First-principles data

Within r2SCAN, SnAg₃La₄ (I4/mmm) is found to have a lanthanum electric field gradient (Vzz) of 3.29 ×10²¹ V/m², a La-site field-gradient asymmetry parameter of 0.32, a magnitude of the La quadrupole coupling constant of 16.4 MHz, a max. NQR freq. (La) of 3.47 MHz, a tin electric field gradient (Vzz) of -1.95 ×10²¹ V/m² and a Sn-site field-gradient asymmetry parameter of 0.00.